When Sc2HfZr5N8 [I4/mmm, No. 139] is calculated with DFT-r2SCAN, the atomic volume is 11.8 A^3/atom.